Compound, Space group, Functional, Shear elastic modulus [GPa], Modulus of elasticity [GPa]
Ag16Cu8TcP7Se32, P1, r2SCAN meta-GGA, 14, 39
Zr4ZnC2, Cmcm, r2SCAN meta-GGA, 95, 237
ordered Ga1.75Al0.25Si2O7, P1, r2SCAN meta-GGA, 73, 185
Nb7B4C4, Immm, r2SCAN meta-GGA, 199, 487
Ag2MgSiSe4, Pc, r²SCAN+rVV10, 13, 37
GaAsO2, P6_3/mmc, r2SCAN meta-GGA, 70, 184
MgIn2SnAs4, I-42m, r2SCAN meta-GGA, 27, 69
Cs2Zn3SnP4, Ibam, r2SCAN meta-GGA, 21, 52
Ba2Al3Si, Pmm2, r2SCAN meta-GGA, 35, 82
Zr3O2, R-3c, r²SCAN+rVV10, 112, 281
LuZr5Ge4, Amm2, r2SCAN meta-GGA, 78, 192
Ta4WGeB2, I4/mcm, r2SCAN meta-GGA, 179, 438
AgPbBiTe3, P3m1, r²SCAN+rVV10, 17, 45
GePN3, P2_1, r²SCAN+rVV10, 94, 222
TaPd12In3, P4/mmm, r2SCAN meta-GGA, 64, 170
InGeSb, P-3m1, r²SCAN+rVV10, 24, 62
CaTi2SnO6, Amm2, DFT (PBEsol), 49, 125
Li3Pd13, Amm2, r2SCAN meta-GGA, 46, 125
CaVO2, R-3m, r2SCAN meta-GGA, 97, 241
Sr3Ir2O7, P2/c, r2SCAN meta-GGA, 53, 143
Ba3Sn2O7, I4/mmm, r2SCAN meta-GGA, 69, 174
Sr2CuO3 (distrontium cuprate), Immm, r²SCAN+U, 61, 154
Fe2TiO5 (ferric titanate), C2/c, r2SCAN meta-GGA, 87, 228
LiTmCu4, F-43m, r2SCAN meta-GGA, 36, 96
Ca3Ir, Pnma, r2SCAN meta-GGA, 20, 51
Tl2CdGeSe4, I-42m, r²SCAN+rVV10, 14, 37
Sc6SiS5, C2/m, r2SCAN meta-GGA, 62, 153
Ti3CrAl2, Cmmm, r2SCAN meta-GGA, 67, 173
Bi3TeS2, P-3m1, r²SCAN+D4, 17, 43
Nb5Pd, Cmmm, r2SCAN meta-GGA, 61, 166
TlLa(CO3)2, C2/c, r²SCAN+rVV10, 19, 50
Cu2Mn(AsO4)2, P-1, r²SCAN+U, 39, 102